Simulation summary

Sc<sub>2</sub>Ni<sub>2</sub>Si<sub>3</sub> in Cmcm, (010) slab, no spin by r²SCAN -> γ<sub>surf</sub> 1.6 J/m^2
Na2S4O6·2H2O in C2 by HSE06 -> calculated band gap 4.9 eV
MnZnGe in Cmcm, (001) slab by r²SCAN -> work function φ 4.2 eV
Mn<sub>4</sub>As<sub>3</sub> in C2/m by r²SCAN -> incompressibility 66 GPa
Sr<sub>2</sub>Bi<sub>2</sub>S<sub>5</sub> in P-3m1 by HSE06 -> calculated direct gap E<sub>g</sub>^dir 1.69 eV, calculated E<sub>g</sub> (with SOC) 1.05 eV
Lu<sub>2</sub>Se<sub>2</sub>S in Immm by r2SCAN+rVV10 -> incompressibility 54 GPa
CuGa3P2Se2 in C2 by r²SCAN -> incompressibility 76 GPa
PbSc<sub>3</sub>N<sub>2</sub> in P6<sub>3</sub>/mmc by r2SCAN+rVV10 -> E<sub>form</sub> -1.7 eV/atom
ZrTa<sub>2</sub>B<sub>6</sub> in P6/mmm, temperature: 1600 by PET-MAD -> difference between the highest and lowest coefficients of linear thermal expansion along the lattice axes over 300–1600 K, from molecular dynamics with a universal machine-learning interatomic potential 0.1 ×10⁻⁶ K⁻¹
AsS2 in P21, (10-1) surface by r2SCAN+rVV10 -> γ<sub>surf</sub> 0.2 J/m^2
MgZn<sub>3</sub>Se<sub>4</sub> in P-43m by r²SCAN -> incompressibility 61 GPa
L12 FePt<sub>3</sub> by r²SCAN -> crystallographic density D<sub>x</sub> 18.17 g/cm^3, E<sub>hull</sub> (compound itself excluded from the hull) -32 meV per atom, crystal binding energy relative to isolated atoms 5.73 eV/atom, total DOS at the Fermi energy 0.73 per eV per atom; vs lab value: density 18.42 g/cm³ (isoferroplatinum, calculated from X-ray cell)